First-principles data

Task: estimate the r²SCAN molecular dynamics result for the recoil ejection of HfBr from the surface of (001) face of monoclinic HfO2, reconstructed while bare and then modified by replacing O with 2 Br at 0.9 per nm² (kick along the outward normal to the group HfBr as a whole with ligands that it shared with its neighbours, which has 4 Hf-O and 1 Hf-Br bonds to the surface and whose Hf lies 1.93 Å below the highest atom, 1.06 nm² cell at 0 K, one trajectory after a recoil of 22.05 eV, the departing fragment being the kicked atoms with any ligands that hung on them, less any that have broken away).
Answer: rise of the leaving fragment at t = 118.91 fs 3.54 angstrom, rise of the leaving fragment at t = 142.34 fs 4.00 angstrom, rise of the leaving fragment at t = 175.34 fs 4.53 angstrom, rise of the leaving fragment at t = 211.34 fs 5.02 angstrom and rise of the leaving fragment at t = 250.34 fs 5.53 angstrom

Q: What does r²SCAN molecular dynamics give for the recoil ejection of WH from the surface of initially adsorbate-free W(110) slab with H added at an areal density of 10.6 nm⁻² (kick along the outward normal to the group WH as a whole with ligands that it shared with its neighbours, which has 10 W-W, 2 W-H and 2 H-W bonds to the surface and whose W lies 1.06 Å below the highest atom, 0.85 nm² cell at 0 K, one trajectory after a recoil of 11.46 eV, the departing fragment being the kicked atoms with any ligands that hung on them, less any that have broken away)?
A: The rise of the leaving fragment at t = 170.28 fs is 3.50 angstrom, the rise of the leaving fragment at t = 222.61 fs is 4.00 angstrom and the rise of the leaving fragment at t = 281.18 fs is 4.50 angstrom.

Q: What does r²SCAN molecular dynamics give for the recoil ejection of ZrF from the surface of (-111) surface of monoclinic ZrO2, originally clean, then F-substituted (O replaced by 2 F, 10.5 per nm²) (kick along the outward normal to the group ZrF as a whole with ligands that it shared with its neighbours, which has 3 Zr-O, 4 Zr-F and 1 F-Zr bonds to the surface and whose Zr lies 4.33 Å below the highest atom, 1.33 nm² cell at 0 K, one trajectory after a recoil of 19.78 eV, the departing fragment being the kicked atoms with any ligands that hung on them, less any that have broken away) (remark: may be off, as the trajectory didn't conserve energy well)?
A: The rise of the leaving fragment at t = 278.82 fs is 6.51 angstrom.

Task: estimate the r²SCAN molecular dynamics result for the recoil ejection of F from the surface of initially bare Si(100), with buckled dimers (p(2×2)), then modified (added HF: 6.8 per nm²) (kick along the outward normal to the F atom, which has 1 F-Si bond to the surface and is outermost, 1.18 nm² cell at 0 K, one trajectory after a recoil of 7.334 eV, the departing fragment being the kicked atoms with any ligands that hung on them, less any that have broken away).
Answer: rise of the leaving fragment at t = 6.5 fs 0.53 angstrom, rise of the leaving fragment at t = 14.32 fs 1.06 angstrom, rise of the leaving fragment at t = 23.31 fs 1.52 angstrom and rise of the leaving fragment at t = 39.81 fs 2.03 angstrom

Task: estimate the r²SCAN molecular dynamics result for the recoil ejection of MoCl3 from the surface of single-layer MoS2 loaded with 2.9 nm⁻² of added Cl (kick along the outward normal to the group MoCl3 as a whole, which has 2 Mo-S bonds to the surface and whose Mo lies 2.06 Å below the highest atom, 1.40 nm² cell at 0 K, one trajectory after a recoil of 1.534 eV, the departing fragment being the kicked atoms with any ligands that hung on them, less any that have broken away).
Answer: rise of the leaving fragment at t = 45.73 fs 0.51 angstrom, rise of the leaving fragment at t = 117.92 fs 1.02 angstrom and rise of the leaving fragment at t = 245.32 fs 1.50 angstrom

Task: estimate the r²SCAN molecular dynamics result for the recoil ejection of TiO from the surface of TiN(100), N→O substituted (11.2 nm⁻²), from the bare surface (kick along the outward normal to the group TiO as a whole with ligands that it shared with its neighbours, which has 4 Ti-O and 3 O-Ti bonds to the surface and whose Ti lies 0.88 Å below the highest atom, 0.71 nm² cell at 0 K, one trajectory after a recoil of 7.328 eV, the departing fragment being the kicked atoms with any ligands that hung on them, less any that have broken away).
Answer: rise of the leaving fragment at t = 175.71 fs 4.24 angstrom and rise of the leaving fragment at t = 178.51 fs 4.27 angstrom